Computed values

We ran SOGGA11 on a Te_P center in In4N2PAs (space group P3m1) (1 out of 4) and found that its DOS within ~0.4 eV of EF is 0.106 states/eV per atom.
When CaY2In9 (space group P4/mmm) is calculated with DFT-HSE06, the DOS within ~0.4 eV of EF is 0.401 states/eV per atom.
We ran r2SCAN-L on a Sn_Ag⁰ center (site 2 of 2) in Ag2SnSb (space group P2_1/m) (32 atoms/cell) and found that its DOS within ~0.4 eV of EF is 0.385 states/eV per atom.
We ran DFT-PBEsol on a C_i⁰ center in Y5CN4 (space group R-3m) (30 atoms/cell) and found that its DOS within ~0.4 eV of EF is 0.117 states/eV per atom.
When HfNi2Te3 (space group C2/m) is calculated with OFR2, the DOS within ~0.4 eV of EF is 0.818 states/eV per atom.
We ran DFT-PBEsol on TaNiSi (space group Pnma) and found that its DOS within ~0.4 eV of EF is 0.560 states/eV per atom, its arithmetic mean of the Voigt and Reuss shear moduli is 105.2 GPa, its E_Hill is 275.0 GPa, its polycrystalline Poisson's ratio ν (Hill average) is 0.307, its longitudinal sound velocity vl (polycrystalline) is 5.785 km s⁻¹ and its aggregate shear-wave velocity VS is 3.054 km s⁻¹.
We ran rVV10 on ordered TiPtS1.5Se2.5 (space group Pm) and found that its DOS within ~0.4 eV of EF is 0.308 states/eV per atom.
When ScCuSnSe2Te (space group Cmcm) is calculated with BEEF-vdW, the DOS within ~0.4 eV of EF is 0.105 states/eV per atom.
We ran DFT-PBEsol on Cd substituting for Pd (9-fold site) in Pd3Te2 (space group Cmcm) (16.7% Cd) and found that its DOS within ~0.4 eV of EF is 0.482 states/eV per atom.
When a Cd_Zn center in ScCo2ZnGe2 (space group P-3m1) (1 out of 6) is calculated with N12, the DOS within ~0.4 eV of EF is 0.695 states/eV per atom.
We ran DFT-r2SCAN on a neutral Rh-on-V antisite (site 2 of 4) in V15Rh (space group Pm-3m) (32-atom cell) and found that its DOS within ~0.4 eV of EF is 1.233 states/eV per atom.
When RuZn6 (space group Fm-3m) is calculated with HSEsol, the DOS within ~0.4 eV of EF is 0.292 states/eV per atom.